Computed values

r²SCAN predicts that BaMgIrGa2 in P4/mmm has an EFG Vzz (Ir) of 5.97 ×10²¹ V/m², an EFG asymmetry parameter η at the Ir site of 0.00, an Ir quadrupolar coupling magnitude of 118 MHz and a highest nuclear quadrupole resonance frequency of iridium of 58.9 MHz. r²SCAN predicts that iridium-193 Mössbauer spectra of tetragonal Co2IrO6 in P42/mnm, No. 136 has an Ir quadrupole splitting of -5.50 mm/s, an EFG Vzz (Ir) of -35.6 ×10²¹ V/m² and an EFG asymmetry parameter η at the Ir site of 0.14. r²SCAN predicts that monoclinic Ca2La2N3 in C2/m, No. 12 has an EFG Vzz (Ca) of -3.18 ×10²¹ V/m², an EFG asymmetry parameter η at the Ca site of 0.23, a Ca quadrupolar coupling magnitude of 3.14 MHz, a highest nuclear quadrupole resonance frequency of calcium of 0.668 MHz, an EFG Vzz (La) of 16.6 ×10²¹ V/m² and an EFG asymmetry parameter η at the La site of 0.08. r²SCAN predicts that orthorhombic SrCa2Ge in Cmcm, No. 63 has a plasma energy ħω_p of 0.96 eV, a r.m.s. Fermi speed of 2.52 ×10⁵ m/s, a product of electrical resistivity ρ and carrier mean free path λ of 148 ×10⁻¹⁶ Ω m², a minimum plasma frequency of 0.72 eV, a largest intraband plasma frequency of 1.09 eV and a resistivity–mean free path product along the best axis of 111 ×10⁻¹⁶ Ω m². r2SCAN+rVV10 predicts that gold-197 Mössbauer spectra of tetragonal Sr8AuAs5 in I-4, No. 82 has an Au quadrupole splitting of -0.25 mm/s, an EFG Vzz (Au) of -2.35 ×10²¹ V/m² and an EFG asymmetry parameter η at the Au site of 0.00. r²SCAN gives TiNb2Pt in Ama2 an EFG Vzz (Pt) of 2.12 ×10²¹ V/m² and an EFG asymmetry parameter η at the Pt site of 0.16. HSE06+SOC gives monoclinic Li4Ba3Sn8 in C2/m, No. 12 an undoped Seebeck coefficient along the second-best conducting direction at 300 K of -15 uV/K, an undoped Seebeck coefficient along the second-best conducting direction at 600 K of -20 uV/K and an undoped Seebeck coefficient along the second-best conducting direction at 900 K of -12 uV/K. r2SCAN+rVV10 predicts that Li2CO3(001) with a Sb(0001) overlayer has an interfacial separation of 3.08 Å. HSE06 predicts that V_Ge in cubic LiAlGe in F-43m, No. 216 (remark: further charges may be stable) has an E(+1/0) - E_VBM of 0.15 eV and a donor ionization energy (+1/0) of 0.27 eV. r²SCAN gives tetragonal La2Pd4AuGa3 in P-4m2, No. 115 an EFG Vzz (Au) of 2.31 ×10²¹ V/m² and an EFG asymmetry parameter η at the Au site of 0.00. r²SCAN predicts that tetragonal Sc2ZrAl5 in I4/mmm, No. 139 has a spin-wave stiffness coefficient of 688 meV Å² and an exchange stiffness constant of 1.2 pJ/m. r²SCAN gives SrPt2Sb2 in P4/nmm a lowest plasmon energy ħω_pl of 13.71 eV. HSE06 gives Ba vacancy in BaMg3TiN4 in Cm an E_CBM - E(-1/-2) of 2.38 eV. HSE06 predicts that trigonal Rb3AgCu2Cl8 in P-3m1, No. 164 has a max. abs. magnetic moment per Cu atom (within atomic spheres) of 0.68 Bohr magnetons. r²SCAN predicts that sodalite-type Ca4Al6O13 (at 300 K) has a phonon frequency below which 50% of the heat is carried of 55 cm^-1 and a phonon frequency below which 90% of the heat is carried of 229 cm^-1. HSE06+SOC gives Bi2SeS2 in R-3m an intrinsic c-axis thermopower at 300 K of 332 uV/K. r²SCAN predicts that TaW in C2/m has a real part of the dielectric constant at a wavelength of 633 nm of -0.88. r²SCAN gives YMnNiSi2 in I-4m2 a Curie point Tc of 330 K. HSE06+SOC predicts that holes in SrAl12O19 in P63/mmc has a maximum power factor divided by relaxation time at 300 K of 4.5 ×10¹⁰ W/(m K² s), a maximum power factor divided by relaxation time at 600 K of 6.2 ×10¹⁰ W/(m K² s) and a maximum power factor divided by relaxation time at 900 K of 6.9 ×10¹⁰ W/(m K² s). r²SCAN gives Ba8PdAu2 in C2/m an Au quadrupolar coupling magnitude of 89.8 MHz and a highest nuclear quadrupole resonance frequency of gold of 45.2 MHz. r²SCAN gives monoclinic Sc4IrSb in P21/m, No. 11 an EFG Vzz (Ir) of -14.7 ×10²¹ V/m², an EFG asymmetry parameter η at the Ir site of 0.53, an Ir quadrupolar coupling magnitude of 290 MHz and a highest nuclear quadrupole resonance frequency of iridium of 152 MHz. r²SCAN predicts that triclinic Sr4Pt9Al24 in P-1, No. 2 has a number of electrons per f.u. not assigned to any atom of 2.33. r²SCAN predicts that orthorhombic Ba2NiIrIn4 in Amm2, No. 38 has an Ir quadrupolar coupling magnitude of 406 MHz and a highest nuclear quadrupole resonance frequency of iridium of 203 MHz. r²SCAN gives Ba5NbN4F2 in Amm2 a DOS effective mass md* of the conduction band of 1.0 mₑ, an electron effective density of states (Nc) at 300 K of 2.7e+19 cm⁻³, an energy distance to the next-lowest conduction band with the same spin orientation of 0.31 eV, a hole mass of 3.3 mₑ, an effective hole mass for density of states calculations of 4.8 mₑ and an effective density of states for holes at T = 300 K of 2.7e+20 cm⁻³.